Simulation summary

| crystal | symmetry | case | functional | result |
|---|---|---|---|---|
| cubic Sc6AlGaO | F-43m, no. 216 | - | HSE | density of states within about 0.4 eV of the Fermi level 0.795 states/eV per atom; shear modulus (Hill average) 49.00 GPa; Young's modulus (Hill average) 123.2 GPa; highest zone-centre vibration of the computed cell 433.6 cm⁻¹; energy of mixing from Sc6Ga2O and Sc6Al2O in the Fm-3m structure 0.075 meV/atom; Poisson's ratio (Hill average) 0.257 |
| rhombohedral Ti4NbMo3C4 | R3m, no. 160 | neutral antisite niobium on the molybdenum sublattice (Nb(Mo)), cell size N_atoms = 24 | HSE | density of states within about 0.4 eV of the Fermi level 0.573 states/eV per atom |